| formula | theory | ΔH$_{rxn}$ at 298 K [kJ mol⁻¹] |
|---|---|---|
| gas-phase reaction cyclo[C(CH2CH3)CH2CH2CHCHCH] → cyclo[C(CH2)CH2CH2CHCHCH] + CH3 | optB88-vdW//PBE0-D3(BJ) | 263.0 |